Simulation summary

compound; space group; system; functional; remark; m_e* [m0]
SnTiSe4O12; #2; -; PBEsol; -; 2.26
BiBa3Na3P2; #174; -; LDA; -; 0.22
PtP2SnSe6; C2; -; rev-vdW-DF2; -; 0.55
Sb4S3Te3; #8; -; vdW-DF-C09; -; 0.28
GaInSSe; #156; 2D slab, layer count 4; PBE+D3(BJ); -; 0.17
Pb3HfZrTiO9; P3m1; -; WC; doubtful; 1.34
Ga3Al2InN6; #8; -; PBE; -; 0.19
Nb5TaO15; #1; -; PBE; doubtful; 2.03
WMg2CaO6; #14; -; r2SCAN; -; 1.06
NbTaScLaO8; #82; -; r2SCAN; -; 2.64
AlCl3; C2/m; sheet, 2 layers; vdW-DF-cx; -; 1.30
YAlO3; Imma; -; PBEsol; -; 0.78
InAl3AsSb3; #160; -; PBEsol; -; 0.14
WSSe; #160; 2D slab, layer count 3; WC; doubtful; 0.65
CdMnCl4; P2/m; -; LDA; doubtful; 1.34
Ga2InScO6; #8; -; PBEsol; -; 0.30